First-principles data

O interstitial in amorphous In-Ga-Zn-O (In:Ga:Zn = 2:1:1) (charge -2, as an oxide ion, with O bonded to Zn at 1.98 Å, Zn at 2.05 Å, Zn at 2.09 Å, In at 2.23 Å) was studied in DFT (r2SCAN) (remark: a learned potential made the glass), where its highest harmonic LVM wavenumber of the defect in a rigid host equals 438 cm⁻¹ and its net charge on that O (Bader partitioning) equals -1.28 e. Within B3LYP-D4/C-PCM, the 1st TS of Ge-Si scission in SiGe wet etching (etchant HF, water solvent, cluster model Ge(SiH3)(OH)2-SiH3) (6 further explicit waters, etchant at 1 mol/L, associative path; at this point: Ge-F forms) is found to have a Ge–Si distance to the leaving group of 2.393 Å, a magnitude of the imaginary wavenumber of 54 cm⁻¹, a Ge-F distance (forming bond) of 2.643 Å and a ∠(incoming group···central atom–leaving group) of 76 deg. Within DFT (r2SCAN), tetragonal P42/nmc ZrO2 with Al and Ta substituting 6.25% and 6.25% of the cations, respectively (in-plane lattice fixed to the polar phase's (001) plane at 0% biaxial strain, most stable orientation of this phase, one Zr28Al2Ta2O64 special quasirandom structure) (remark: the same calculation in r2SCAN+rVV10 missed its lab check) is found to have a relative energy with respect to the ferroelectric Pca2_1 film of 2.4 meV per formula unit. Within DFT (r2SCAN), Zn on Sn's site in rutile SnO2 (P42/mnm) (net spin 1 μB at charge -1 and 0 μB at charge -2) (remark: such energies were too low in their lab check) is found to have a vertical emission energy for radiative capture of an electron by the defect in charge state -1 of 0.59 eV and a vertical valence-band-to-defect transition energy, initial charge -1 of 1.18 eV.